Simulation summary

| Compound | Symmetry | System | Method | Median energy of the optical transitions [eV] |
|---|---|---|---|---|
| rock salt CdO | - | - | mBEEF | 5.941 |
| LiNbO3-type ZnGeO3 | R3c, #161 | - | LAK | 10.57 |
| ScN | P4_2/mnm, #136 | - | SCAN | 6.210 |
| LiBSe2 | I-42d | - | DSH | 7.282 |
| Cu2GeTeSe2 | Cmc2_1, #36 | - | HSE | 3.718 |
| YZnAsO | P4/nmm, #129 | - | DD-r2SCANH | 4.964 |
| Mg3ZnS4 | P-43m, #215 | - | GW (G0W0 from PBEsol) | 8.352 |
| Ba2CPNBr2 | Cm, #8 | - | evGW0@r2SCAN | 9.299 |
| Zn4SeTe3 | R3m, #160 | - | HSE | 5.601 |
| SrCaTi2O6 | P4/mmm, #123 | (2+2) SL | SOGGA | 5.613 |
| Ag2SiSSe2 | Cmc2_1, #36 | - | r²SCAN | 5.172 |
| cubic SrTiO3 | - | - | r²SCAN | 6.219 |
| MgZnC | P4/mmm, #123 | (2+2) SL | HSE06+BSE | 4.198 |
| Mg3ZnSe4 | P-43m, #215 | - | evGW@r2SCAN | 8.010 |
| KInO2 | P6_3/mmc, #194 | - | HSE | 10.66 |
| BaCaMg4Sb4 | Cmmm, #65 | (1+1) SL | LDA | 2.635 |
| Al2SeSCl2 | Pm, #6 | - | rev-vdW-DF2 | 7.127 |
| LiScS2 | P3m1 | - | revM11 | 12.19 |
| CsRbC2N2 | Pm | 1 + 1 superlattice | HSE06+BSE | 9.449 |
| BaSrCd2Bi2H2 | P2_1/m, #11 | (2+2) SL | M08-SO | 5.215 |
| post-perovskite MgGeO3 | Cmcm | - | r²SCAN | 11.62 |
| CsCN | R3m | - | HSE06+BSE | 9.500 |
| AlAs | P4_2/mnm, #136 | - | sX-LDA | 4.825 |
| CaBiSbO4 | C2/m | 2 + 2 superlattice | r²SCAN | 6.731 |